Simulation summary

[r²SCAN] MgZrTiO₅ (Cmc2₁) (remark: without LO-TO splitting): top zone-centre optical mode = 755 cm-1
[r²SCAN] Ga₅Al₂P₃Sb₄ (R3m), at 3 GPa (remark: without LO-TO splitting): top zone-centre optical mode = 458 cm-1
[HSE06] Sr4ZnAu (P4/mmm) (remark: without LO-TO splitting): top zone-centre optical mode = 115 cm-1
[MACE-MPA-0 (machine-learned potential)] ordered Si₀.₅Sn₀.₅ (P6₃mc) (remark: without LO-TO splitting): top zone-centre optical mode = 307 cm-1
[r2SCAN+D3(BJ)] AgBS2 (C2/c), -2% biaxial strain in the (001) plane (remark: doubtful: it relaxed to a cell whose proportions differ from the given one's by over 8%; without LO-TO splitting): top zone-centre optical mode = 810 cm-1
[rVV10] Ca₂PbI₆ (C2/m) (remark: without LO-TO splitting): top zone-centre optical mode = 195 cm-1
[PBEsol] ScCd₂ (P6/mmm) (remark: without LO-TO splitting): top zone-centre optical mode = 171 cm-1
[r²SCAN] Pd₂Ag₂Zn (I4/mmm) (remark: without LO-TO splitting): top zone-centre optical mode = 214 cm-1